First-principles data

HfTi4Mn in C2/m, -2.4% biaxial strain in the (001) plane by PBEsol → volume per atom 15.6 Å^3/atom